Calculated properties

With r2SCAN, we obtain for YAlSc₄In₂N₈ (C2/m) a calculated density of 5.587 g/cm³, an average nearest-neighbour interatomic distance of 2.238 Å, a unit-cell parameter a of 11.13 Å, a length of lattice vector b of 6.465 Å, a cell parameter along the c axis of 6.441 Å and a conventional-cell β of 125.1 degrees.
With r2SCAN, we obtain for Ge₅SnSiC₅ (Pm) a calculated density of 5.610 g/cm³, an average nearest-neighbour interatomic distance of 1.938 Å, a unit-cell parameter a of 6.134 Å, a length of lattice vector b of 3.279 Å, a cell parameter along the c axis of 8.392 Å and a conventional-cell β of 91.44 degrees.